First-principles data

Within DFT-r2SCAN, the (100) surface of HfRh3B in Pm-3m (ending in half a plane of HfRh over Rh2B) is found to have a γ_surf of 2.31 J/m².
Within DFT-r2SCAN, NaPr₂IrO₆(1 1 3̄) in P2₁/c, No. 14 (O-terminated, with 2 O beneath) is found to have a γ_surf of 1.12 J/m².
MnZr(BO₃)₂(101̄4) in R3̄, No. 148 (O-terminated, with O and MnZrB₂O₂ beneath) was studied in r²SCAN+U, where its γ_surf equals 0.96 J/m².
Y₆AsP₂Te₃(0 0 1) in C2/m, No. 12 (terminated by half a plane of Te, with 3 Y beneath) was studied in r²SCAN+rVV10, where its γ_surf equals 1.17 J/m².